DFT results

IrAg2Cu3 in P2/m, no. 10 by HSE06 → calculated bandgap 0.00 eV
AlO in Immm, no. 71, keeping the GaO lattice by WC → calculated bandgap 2.37 eV
half-Heusler MgPtSb in F-43m, no. 216 by HISS → calculated bandgap 0.00 eV
Zn3PI3 in Pm, no. 6, under uniaxial strain of -3.6% in the [100] direction by PBEsol → calculated bandgap 1.93 eV
CaCdAl8O14 in C2 by r2SCAN+D4 → calculated bandgap 4.13 eV
LiSbTe2 in R-3m, no. 166 by rSCAN → calculated bandgap 0.95 eV
ordered Ca3In0.5Ga0.5O in Fm-3m, no. 225 by WC → calculated bandgap 0.00 eV
V7Pt in I4/mmm, no. 139 by LDA → calculated bandgap 0.00 eV
BaLa2SnO6 in R3, no. 146, keeping the SrLa2SnO6 lattice by HSEsol+SOC → calculated bandgap 5.03 eV
TlAsF6 in R-3, no. 148, under biaxial strain of -3% in the (11-20) plane by HSE06 → calculated bandgap 6.00 eV
Ca3Cd6BiSb2 in C2/m, no. 12 by PBEsol → calculated bandgap 0.00 eV
LaNiB2 in Amm2, no. 38 by HSE06 → calculated bandgap 0.00 eV